{"formula": "Li8SnO6", "sg": "P63cm", "xc": "GGA-PBEsol", "Debye temperature derived from elastic moduli [K]": 582.0}
{"formula": "ReRh", "sg": "P4/mmm", "case": "+2% uniaxial strain along [110]", "xc": "r²SCAN", "density of electronic states g(E) within roughly 0.2 eV on either side of the Fermi level [states/eV per atom]": 0.910, "mean carrier speed at the Fermi energy [10⁵ m/s]": 5.091}